Compound, Symmetry, Method, Remark, Energy of mixing from SrTiO3 and CaTiO3 in the Pm-3m structure [meV/atom]
ordered Sr₀.₅Ca₀.₅TiO₃, Fm3̄m, HSE, doubtful: it includes the strain energy of another functional's geometry, 2.622